| compound | space group | case | functional | remark | E_surf [J m-2] |
|---|---|---|---|---|---|
| Ti2NbAl9 | Immm | (001) surface, 5.7 Å film | PBEsol | - | 2.00 |
| Mg3RuPd2Sn3 | P-62m | (10-10) surface, 6.6 Å film | vdW-DF2 | doubtful: it includes the strain energy of another functional's geometry | 0.60 |
| MgPdGa | Pnma, orthorhombic | (1 0 0) surface, 5.8 Å film | HSEsol | doubtful: it includes the strain energy of another functional's geometry | 1.21 |
| NbRu3 | I4/mmm | (100) surface, 7.7 Å film | r2SCAN | - | 2.87 |
| CdSnWO6 | P4_2nm, tetragonal | (1 0 0) surface, 4.8 Å film | r2SCAN | - | 0.93 |
| CdZn3S4 | Cm, monoclinic | (0 1 0) surface, 3.9 Å film | PET-MAD-S 1.6 (machine-learned potential) | - | 0.39 |
| YGaGe | P3m1, trigonal | (11-20) surface, 4.1 Å film | r2SCAN | doubtful: the cells may differ in a second way, such as a distortion that only some of them made, so their differences needn't come from the stated change | 1.04 |
| NbRu2Al | P4/mmm, tetragonal | (1 1 0) surface, 6.5 Å film | r2SCAN+rVV10 | doubtful: it includes the strain energy of another functional's geometry | 2.78 |